compound & space group & case & theory & remark & result \\
\hline
α-quartz SiO2 & P3221 & Ge on Si's site next to interstitial H, net spin 0 μB at charge +1 and 1 μB at charge 0 & HISS & it has rearranged away from the named sites; one charge is never the lowest (negative U); one vibration describes it poorly; such barriers missed their lab check, and real ones can be far lower & classical barrier to electron trapping by the defect in charge state +1, from configuration-coordinate curves 0.13 eV; Marcus-theory energy barrier to electron capture, initial charge +1 0.00 eV; hole capture barrier E_b (classical, CCD, initial charge state q = 0) 1.72 eV; hole capture barrier from Marcus theory (initial charge state 0) 0.57 eV \\
amorphous Ga-Zn oxide (Ga:Zn = 1:1) & - & H atom (neighbours Ga at 1.64 Å (which has 3 O), Ga at 1.80 Å (3 O); nearest O at 2.62 and 2.70 Å) at an O vacancy holding one H (charge 0; as H on metal; the missing O was bonded to 2 Ga and 1 Zn; nearest metals Ga at 1.7 Å, Ga at 1.9 Å, Zn at 2.3 Å, Zn at 3.0 Å and Zn at 3.3 Å) & HSE06 on r²SCAN geometries & not checked against measurements; a learned potential made the glass; it may ionize in a larger cell; this form is never the stable one in HSE06 & isotropic part of the ¹H hyperfine tensor 53.9 MHz; ¹H HFCC (smallest-magnitude principal component) 41.6 MHz; ¹H hyperfine coupling tensor principal component (intermediate in magnitude) 42.7 MHz; ¹H HFCC (largest-magnitude principal component) 77.5 MHz \\